r2SCAN+D4 run on GaIO [No. 129] finished: crystallographic density D_x = 5.29 g/cm³, E_hull (compound itself excluded from the hull) = 151 meV per atom